Computed values

crystal, symmetry, system, method, largest host-atom relaxation distance [Å]
Si2GeN4, P2_1/m, "neutral germanium interstitial, supercell size: 28 atoms", PBEsol, 0.189